{"compound": "RuIr2Co2", "space_group": "R-3m", "system": "(10-11) surface plane, film 9.1 angstroms in thickness", "method": "GGA-PBEsol", "density of states within about 0.2 eV of the Fermi level [states/eV per atom]": 1.522, "spin polarisation near the Fermi level [%]": -15.03, "largest spin moment on one atom [μB]": 1.618}
{"compound": "Rb2PdSe2", "space_group": "Immm", "method": "r²SCAN", "lattice constant a [Å]": 3.806, "lattice constant b [Å]": 7.666, "lattice constant c [Å]": 10.15}